DFT results

r2SCAN+rVV10 run on clean beta-phase Si3N4(0001) substrate after MoF6 adsorption, adsorbed without dissociation, 0.67/nm² (remark: partly dissociated, with a bond stretched by over 18%; the gap nearly closes, so it's sensitive to the cell and method; the surface is metastable, as it has a lower form; at best metastable, as a reacted form is lower in r2SCAN+rVV10) finished: deformation energy of the surface = 0.44 eV, deformation energy of the adsorbate = 1.24 eV, interaction energy of the deformed adsorbate and surface = -3.48 eV, nonlocal dispersion term of the adsorption energy = -0.26 eV
HSE06 ΔSCF run on Al2O3 on In3GaZn2O8 (both amorphous), O atom (bonded to 3 Al at 1.75 to 1.86 Å; 2.6 Å from the defect's centre; 4.9 Å into the amorphous Al2O3 from the interface) at an O vacancy with added H (charge +3; 4.7 Å into the amorphous Al2O3 from the interface) in a stack (remark: atoms' shifts narrowly missed their lab check; one small model of the interface; includes a wider rearrangement of the stack; atoms move off their sites; the passivant doesn't stay bonded at the defect) finished: core-level O 1s binding-energy shift (relative to the mean line inside the amorphous Al2O3 without the defect) = 1.45 eV
r2SCAN+rVV10 run on monoclinic (P21/c) HfO2 with Sc on 12.5% of the cation sites and Mo on 6.25% of the cation sites, stress-free, one quasi-random Hf26Sc4Mo2O64 cell finished: density = 9.243 g/cm³, effective polar phonon frequency = 340 cm-1
r2SCAN molecular dynamics run on tungsten(IV) sulfide, recoil event initiated on the sulfur sublattice, 2H, bonded to 3 W, 150-atom periodic cell, 0 K, lattice optimised with r2SCAN+rVV10, four-index PKA direction [-1 0.04 0.96 0.42], 4° from the closest bond, path 0.2 Å from the W atom lying 2.4 Å ahead, E_R = 17.2 eV (single run) finished: time of the highest potential energy = 11.9 fs, distance of the struck atom from its site (at the highest potential energy) = 0.88 Å, closest S-S approach in the cell = 1.77 Å, closest S-W approach in the cell = 1.58 Å, closest W-W approach in the cell = 2.53 Å